First-principles data

SrZn(OH)4·H2O (P-1), electrons; HSE06 + spin-orbit coupling; thermopower at 600 K for a doping level of 1e+18 cm⁻³ -485 μV/K; thermopower at 600 K for a doping level of 1e+19 cm⁻³ -290 μV/K; thermopower at 600 K for a doping level of 1e+20 cm⁻³ -118 μV/K
Zr2O(AsO4)2 (C2/m), holes; HSE06 + spin-orbit coupling; thermopower at 600 K for a doping level of 1e+18 cm⁻³ 775 μV/K; thermopower at 600 K for a doping level of 1e+19 cm⁻³ 576 μV/K; thermopower at 600 K for a doping level of 1e+20 cm⁻³ 378 μV/K; thermopower at 600 K for a doping level of 1e+21 cm⁻³ 186 μV/K
La₄N₂Te₂Se (C2/m), holes; HSE06 + spin-orbit coupling; thermopower at 600 K for a doping level of 1e+18 cm⁻³ 585 μV/K; thermopower at 600 K for a doping level of 1e+19 cm⁻³ 389 μV/K; thermopower at 600 K for a doping level of 1e+20 cm⁻³ 211 μV/K; thermopower at 600 K for a doping level of 1e+21 cm⁻³ 77 μV/K
TiGa₄O₈ (C2/m), electrons; HSE06 + spin-orbit coupling; thermopower at 600 K for a doping level of 1e+18 cm⁻³ -700 μV/K; thermopower at 600 K for a doping level of 1e+19 cm⁻³ -502 μV/K; thermopower at 600 K for a doping level of 1e+20 cm⁻³ -307 μV/K; thermopower at 600 K for a doping level of 1e+21 cm⁻³ -117 μV/K
Zn₃P₂S₈ (P4̄n2), electrons; r2SCAN + spin-orbit coupling; thermopower at 600 K for a doping level of 1e+18 cm⁻³ -615 μV/K; thermopower at 600 K for a doping level of 1e+19 cm⁻³ -418 μV/K; thermopower at 600 K for a doping level of 1e+20 cm⁻³ -224 μV/K; thermopower at 600 K for a doping level of 1e+21 cm⁻³ -67 μV/K
AlCuSiSe₄ (I4̄), electrons; r2SCAN + spin-orbit coupling; thermopower at 600 K for a doping level of 1e+18 cm⁻³ -650 μV/K; thermopower at 600 K for a doping level of 1e+19 cm⁻³ -452 μV/K; thermopower at 600 K for a doping level of 1e+20 cm⁻³ -258 μV/K; thermopower at 600 K for a doping level of 1e+21 cm⁻³ -107 μV/K
InSb₃S₆ (P2₁/m), electrons; HSE06 + spin-orbit coupling; thermopower at 600 K for a doping level of 1e+18 cm⁻³ -590 μV/K; thermopower at 600 K for a doping level of 1e+19 cm⁻³ -391 μV/K; thermopower at 600 K for a doping level of 1e+20 cm⁻³ -191 μV/K; thermopower at 600 K for a doping level of 1e+21 cm⁻³ -69 μV/K
diaspore (AlO₂H) (Pnma), electrons; r2SCAN + spin-orbit coupling; thermopower at 600 K for a doping level of 1e+18 cm⁻³ -469 μV/K; thermopower at 600 K for a doping level of 1e+19 cm⁻³ -274 μV/K; thermopower at 600 K for a doping level of 1e+20 cm⁻³ -106 μV/K
chalcopyrite-type CuPN₂, holes; r2SCAN + spin-orbit coupling; thermopower at 600 K for a doping level of 1e+18 cm⁻³ 868 μV/K; thermopower at 600 K for a doping level of 1e+19 cm⁻³ 670 μV/K; thermopower at 600 K for a doping level of 1e+20 cm⁻³ 472 μV/K; thermopower at 600 K for a doping level of 1e+21 cm⁻³ 275 μV/K
double perovskite NbInSr₂O₆ (P2₁/c), holes; r2SCAN + spin-orbit coupling; thermopower at 600 K for a doping level of 1e+18 cm⁻³ 826 μV/K; thermopower at 600 K for a doping level of 1e+19 cm⁻³ 628 μV/K; thermopower at 600 K for a doping level of 1e+20 cm⁻³ 430 μV/K; thermopower at 600 K for a doping level of 1e+21 cm⁻³ 236 μV/K
Mg₃Si₉B₃₆C (R3m), holes; r2SCAN + spin-orbit coupling (remark: The undoped crystal's own electrons and holes change the coefficient by 10 μV/K or more up to 10¹⁸ per cm³ at 900 K, and the second set's often at heavier doping and lower temperature too. Those values hang on the gap, and on giving electrons and holes the same relaxation time. r2SCAN usually makes a gap too narrow. HSE06 gives these bands a gap of 1.64 eV); thermopower at 600 K for a doping level of 1e+18 cm⁻³ 664 μV/K; thermopower at 600 K for a doping level of 1e+19 cm⁻³ 466 μV/K; thermopower at 600 K for a doping level of 1e+20 cm⁻³ 270 μV/K; thermopower at 600 K for a doping level of 1e+21 cm⁻³ 93 μV/K
Ca4Al2Si2O11 (C2), holes; r2SCAN + spin-orbit coupling; thermopower at 600 K for a doping level of 1e+18 cm⁻³ 831 μV/K; thermopower at 600 K for a doping level of 1e+19 cm⁻³ 632 μV/K; thermopower at 600 K for a doping level of 1e+20 cm⁻³ 434 μV/K; thermopower at 600 K for a doping level of 1e+21 cm⁻³ 232 μV/K
alpha-B₆O, holes; r2SCAN + spin-orbit coupling; thermopower at 600 K for a doping level of 1e+18 cm⁻³ 634 μV/K; thermopower at 600 K for a doping level of 1e+19 cm⁻³ 437 μV/K; thermopower at 600 K for a doping level of 1e+20 cm⁻³ 247 μV/K; thermopower at 600 K for a doping level of 1e+21 cm⁻³ 113 μV/K
GeO (Pbcm), electrons; HSE06 + spin-orbit coupling; thermopower at 600 K for a doping level of 1e+18 cm⁻³ -618 μV/K; thermopower at 600 K for a doping level of 1e+19 cm⁻³ -421 μV/K; thermopower at 600 K for a doping level of 1e+20 cm⁻³ -230 μV/K; thermopower at 600 K for a doping level of 1e+21 cm⁻³ -87 μV/K
WCaBa₂O₆ (C2/m), electrons; HSE06 + spin-orbit coupling; thermopower at 600 K for a doping level of 1e+18 cm⁻³ -689 μV/K; thermopower at 600 K for a doping level of 1e+19 cm⁻³ -491 μV/K; thermopower at 600 K for a doping level of 1e+20 cm⁻³ -296 μV/K; thermopower at 600 K for a doping level of 1e+21 cm⁻³ -126 μV/K
α-AuSe, electrons; HSE06 + spin-orbit coupling; thermopower at 600 K for a doping level of 1e+18 cm⁻³ -23 μV/K; thermopower at 600 K for a doping level of 1e+19 cm⁻³ -23 μV/K; thermopower at 600 K for a doping level of 1e+20 cm⁻³ -26 μV/K; thermopower at 600 K for a doping level of 1e+21 cm⁻³ -43 μV/K
NdCuOTe (P4/nmm), holes; r2SCAN + spin-orbit coupling; thermopower at 600 K for a doping level of 1e+18 cm⁻³ 570 μV/K; thermopower at 600 K for a doping level of 1e+19 cm⁻³ 374 μV/K; thermopower at 600 K for a doping level of 1e+20 cm⁻³ 198 μV/K; thermopower at 600 K for a doping level of 1e+21 cm⁻³ 82 μV/K
TiPb₄O₆ (Cc), holes; HSE06 + spin-orbit coupling; thermopower at 600 K for a doping level of 1e+18 cm⁻³ 720 μV/K; thermopower at 600 K for a doping level of 1e+19 cm⁻³ 522 μV/K; thermopower at 600 K for a doping level of 1e+20 cm⁻³ 324 μV/K; thermopower at 600 K for a doping level of 1e+21 cm⁻³ 123 μV/K
anorthite (Al₂CaSi₂O₈) (P1̄), holes; HSE06 + spin-orbit coupling (remark: The holes are so heavy that they may hop rather than move in bands, which the calculation assumes); thermopower at 600 K for a doping level of 1e+18 cm⁻³ 801 μV/K; thermopower at 600 K for a doping level of 1e+19 cm⁻³ 603 μV/K; thermopower at 600 K for a doping level of 1e+20 cm⁻³ 404 μV/K; thermopower at 600 K for a doping level of 1e+21 cm⁻³ 208 μV/K
GaSc₃C (Pm3̄m), holes; r2SCAN + spin-orbit coupling (remark: The undoped crystal's own electrons and holes change the coefficient by 10 μV/K or more up to 10²⁰ per cm³ at 300 K, up to 10²⁰ at 600 K and up to 10²¹ at 900 K, and the second set's often at heavier doping and lower temperature too. Those values, of which some even have their sign reversed, hang on the overlap, and on giving electrons and holes the same relaxation time. r2SCAN can close a real gap. HSE06 gives these bands no gap); thermopower at 600 K for a doping level of 1e+18 cm⁻³ -21 μV/K; thermopower at 600 K for a doping level of 1e+19 cm⁻³ -19 μV/K; thermopower at 600 K for a doping level of 1e+20 cm⁻³ 8 μV/K; thermopower at 600 K for a doping level of 1e+21 cm⁻³ 97 μV/K
perovskite KMgF3 (Pm-3m), electrons; r2SCAN + spin-orbit coupling; thermopower at 600 K for a doping level of 1e+18 cm⁻³ -499 μV/K; thermopower at 600 K for a doping level of 1e+19 cm⁻³ -303 μV/K; thermopower at 600 K for a doping level of 1e+20 cm⁻³ -128 μV/K
Cs2S3 (Cmc21), holes; HSE06 + spin-orbit coupling (remark: The holes are so heavy that they may hop rather than move in bands, which the calculation assumes); thermopower at 600 K for a doping level of 1e+18 cm⁻³ 768 μV/K; thermopower at 600 K for a doping level of 1e+19 cm⁻³ 569 μV/K; thermopower at 600 K for a doping level of 1e+20 cm⁻³ 371 μV/K; thermopower at 600 K for a doping level of 1e+21 cm⁻³ 172 μV/K
YPO4 (P21/c), electrons; r2SCAN + spin-orbit coupling; thermopower at 600 K for a doping level of 1e+18 cm⁻³ -730 μV/K; thermopower at 600 K for a doping level of 1e+19 cm⁻³ -532 μV/K; thermopower at 600 K for a doping level of 1e+20 cm⁻³ -338 μV/K; thermopower at 600 K for a doping level of 1e+21 cm⁻³ -163 μV/K
Cd3BeTe4 (P-43m), electrons; r2SCAN + spin-orbit coupling; thermopower at 600 K for a doping level of 1e+18 cm⁻³ -326 μV/K; thermopower at 600 K for a doping level of 1e+19 cm⁻³ -149 μV/K; thermopower at 600 K for a doping level of 1e+20 cm⁻³ -58 μV/K